Computed values

According to r²SCAN, CdGa2O6Te in C2/c has a computed band gap of 3.24 eV.